DFT results

| Compound | Space group | System | Method | Remark | Result |
|---|---|---|---|---|---|
| gas-phase dissociative electron attachment e⁻ + Ta(allyl)Cl4 → TaCl4⁻ + allyl | - | - | ωB97M-V//ωB97X-D3(BJ) | not checked against measurements; a ground state's spin is unsure | thermochemical threshold energy at 0 K -0.08 eV |
| low-density amorphous structure of InGaZnO4 at 5.53 grams per cubic centimetre | - | O atom (of a hydroxyl; neighbours In at 2.12 Å (which has 6 O), In at 2.23 Å (5 O), In at 2.58 Å (5 O); H at 0.978 Å; 0.98 Å from the defect) at interstitial H (charge -1; as a hydroxyl; nearest metals Ga at 2.4 Å, In at 2.6 Å, In at 2.7 Å, Ga at 2.7 Å and Ga at 2.9 Å) | HSE06 on r2SCAN geometries | such values missed their lab check; a learned potential made the glass; metals trap two of the electrons, and in HSE06 such forms are almost never as stable as charge +1; the sign means little, as η is near 1 | quadrupole coupling C_Q of ¹⁷O -4.96 MHz; field-gradient asymmetry η 0.98 |
| amorphous InGaZnO_x (In/Ga/Zn molar ratio 3/1/2) | - | O atom (neighbours Ga at 1.84 Å (which has 4 O), Zn at 1.95 Å (4 O), Ga at 1.96 Å (5 O); 2.96 Å from the defect) at an O vacancy (charge 0; the missing O was bonded to 1 In, 1 Ga and 2 Zn; nearest metals In at 1.4 Å, Zn at 1.8 Å, Zn at 2.6 Å, Ga at 3.0 Å and Ga at 3.6 Å) | r²SCAN | such values missed their lab check; a learned potential made the glass | quadrupole coupling C_Q of ¹⁷O 6.06 MHz; field-gradient asymmetry η 0.53 |
| isolated neutral Sc–Br atom pair | - | lowest-lying state found, measured from the free-atom dissociation limit | scalar-relativistic CCSD(T) | not checked against measurements | interaction energy (0.6 Å apart) 732.0 eV; interaction energy (0.7 Å apart) 452.7 eV; interaction energy (0.8 Å apart) 293.2 eV; interaction energy (0.9 Å apart) 191.9 eV; interaction energy (1 Å apart) 125.5 eV; interaction energy (1.2 Å apart) 55.97 eV |
| adsorbate-free Ru(0001) | - | Si atom (bonded to 3 Cl and Si; one of 2 alike) of intact adsorbed Si2Cl6, surface coverage 0.99 nm⁻² | PBEsol ΔSCF on r2SCAN+rVV10 geometries | not checked against measurements; at best metastable, as a reacted form is lower | core-level Si 2p3/2 binding-energy shift (relative to Si bonded to 3 Cl and Si in gaseous Si2Cl6, after adding the adsorbate-free surface's work function) -1.24 eV |
| clean (010)-oriented NiSi surface (Pnma convention, b shorter than a and c) | - | C atom (in CO; bonded to O, and to Ni of the surface) of reacted Mo(CO)6 (split into C5MoO5 (on Ni and Si) and CO (on Ni)), surface coverage 0.89 nm⁻² | RPBE ΔSCF on r2SCAN+rVV10 geometries | its lab check passed, but had no case like this; the thin slab distorts; the surface is metastable, as it has a lower form; other products may be lower | core-level C 1s binding energy (from the Fermi level, calibrated to one measured line) 286.10 eV |
| the 180° domain wall on (10-10) in wurtzite AlP | - | the zigzag inversion boundary IDB* | LDA on r2SCAN+rVV10 geometries | not checked against measurements | wall energy 207.6 mJ/m²; barrier for the whole wall to move one step 427.2 mJ/m² |
| Re3As7 | Im-3m | r2SCAN structure | LAK + Boltzmann transport with a constant mean free path | the same calculation in r2SCAN missed its lab check; the mean Hall coefficient's sign depends on the scattering that is assumed | ordinary weak-field Hall coefficient at 295 K (negative if electron-like) 10.7 ×10⁻¹⁰ m³/C |